Crystal  Functional  Remark  Reaction energy (each species adsorbed separately) [eV]
the reaction BN(CH3)2* → N(CH3)2* + B* on Mo(321)  optB88-vdW//rev-vdW-DF2  not checked against measurements  0.08